{"compound": "La2YCuS5", "space_group": "Pnma, No. 62", "method": "r2SCAN with spin–orbit coupling", "magnitude of the valence-band spin splitting [meV]": 0.00, "valence-band spin-splitting constant [eV Å]": 0.00, "conduction band spin-splitting energy [meV]": 0.00, "linear spin-splitting coefficient of the conduction band [eV Å]": 0.00}